The initial uptake of tricarbonyl(trimethylenemethane)ruthenium with no inhibitor on bare Mo(110) surface relative to amorphous SiO$_{2}$ with 4.1 OH nm⁻² (precursor at 10 Pa) was studied in transition-state theory on optB88-vdW//r²SCAN+rVV10 (no better than guessing on published processes) (remark: r2SCAN+rVV10 missed its lab check on sticking probabilities; first steps on ideal surfaces, not a film's selectivity; one patch of a glass that a learned potential made; the limits are for a further step that takes 1 s or no time; the reference surface relaxed to a lower form; the slab has a lower form; this approach missed its lab check on selectivity; uptake on Mo(110) may be too high), where its lower limit of log10 of the uptake rate on Mo(110) over that on SiO2 (250 °C) equals 4.7, its lower limit of log10 of the uptake rate on Mo(110) over that on SiO2 (350 °C) equals 4.8, its upper limit of log10 of the uptake rate on Mo(110) over that on SiO2 (250 °C) equals 6.9 and its upper limit of log10 of the uptake rate on Mo(110) over that on SiO2 (350 °C) equals 8.7.